ωB97X-D3(BJ) predicts that the reactant complex for gas-phase oxidative addition of HI to Rh(CH$_2$CHCH$_2$)(CO) to give RhH(CH$_2$CHCH$_2$)I(CO) (singlet spin state) has a I-H distance (bond that the reaction breaks) of 1.62 Å, a I-H Mayer bond order (bond that the reaction breaks) of 0.95, a Rh-I distance (bond that the reaction forms) of 2.59 Å, a Rh-I Mayer bond order (bond that the reaction forms) of 0.49, a Rh-H distance (bond that the reaction forms) of 3.41 Å and a Rh-H Mayer bond order (bond that the reaction forms) of 0.00.

ωB97X-D3(BJ) gives the gas-phase oxidative addition Ru(PhEt) + HI → RuH(PhEt)I (PhEt: ethylbenzene) a I-H distance (broken bond, in the product) of 2.92 Å, a I-H Mayer bond order (broken bond, in the product) of 0.02, a Ru-I distance (new bond in the product) of 2.57 Å, a Ru-I Mayer bond order (new bond in the product) of 0.98, a Ru-H distance (new bond in the product) of 1.60 Å and a Ru-H Mayer bond order (new bond in the product) of 0.91.

ωB97X-D3(BJ) predicts that the gas-phase oxidative addition PtCl2(CO)2 + HI → PtHCl2I(CO)2 has a I-H distance (broken bond, in the product) of 2.83 Å, a I-H Mayer bond order (broken bond, in the product) of 0.07, a Pt-I distance (new bond in the product) of 2.58 Å, a Pt-I Mayer bond order (new bond in the product) of 0.83, a Pt-H distance (new bond in the product) of 1.54 Å and a Pt-H Mayer bond order (new bond in the product) of 0.81.

ωB97X-D3(BJ) gives the gas-phase oxidative addition Rh(C2H4)Cp + HI → RhH(C2H4)CpI a I-H distance (broken bond, in the product) of 2.73 Å, a I-H Mayer bond order (broken bond, in the product) of 0.03, a Rh-I distance (new bond in the product) of 2.60 Å, a Rh-I Mayer bond order (new bond in the product) of 0.88, a Rh-H distance (new bond in the product) of 1.53 Å and a Rh-H Mayer bond order (new bond in the product) of 0.81.

ωB97X-D3(BJ) gives the transition state of the gas-phase oxidative addition RhCl(CO) + HI → RhHClI(CO) (triplet path) a I-H distance (breaking bond) of 1.67 Å, a I-H Mayer bond order (breaking bond) of 0.78, a Rh-I distance (forming bond) of 2.84 Å, a Rh-I Mayer bond order (forming bond) of 0.48, a Rh-H distance (forming bond) of 1.97 Å and a Rh-H Mayer bond order (forming bond) of 0.18.

ωB97X-D3(BJ) gives the transition state of the gas-phase oxidative addition RhCp + HI → RhHCpI (via the spin-triplet route) a I-H distance (breaking bond) of 1.63 Å, a I-H Mayer bond order (breaking bond) of 0.90, a Rh-I distance (forming bond) of 2.66 Å, a Rh-I Mayer bond order (forming bond) of 0.51, a Rh-H distance (forming bond) of 2.57 Å and a Rh-H Mayer bond order (forming bond) of 0.06.

ωB97X-D3(BJ) gives the gas-phase oxidative addition Mo(CH2CHCH2)Cp(CO) + HI → MoH(CH2CHCH2)CpI(CO) a I-H distance (broken bond, in the product) of 2.78 Å, a I-H Mayer bond order (broken bond, in the product) of 0.00, a Mo-I distance (new bond in the product) of 2.81 Å, a Mo-I Mayer bond order (new bond in the product) of 0.87, a Mo-H distance (new bond in the product) of 1.68 Å and a Mo-H Mayer bond order (new bond in the product) of 0.87.

ωB97X-D3(BJ) predicts that the transition state for the oxidative addition reaction Rh(CH$_2$CHCH$_2$)(CO)$_2$ + HI → RhH(CH$_2$CHCH$_2$)I(CO)$_2$ in the gas phase (singlet-state reaction) has a I-H distance (breaking bond) of 1.86 Å, a I-H Mayer bond order (breaking bond) of 0.52, a Rh-I distance (forming bond) of 2.84 Å, a Rh-I Mayer bond order (forming bond) of 0.56, a Rh-H distance (forming bond) of 1.67 Å and a Rh-H Mayer bond order (forming bond) of 0.43.